Simulation summary

According to r²SCAN, Nb3V3Pt2 (R32) has a nearest-neighbour Nb–V distance of 2.50 Å and a nearest-neighbour Nb–Pt distance of 2.76 Å.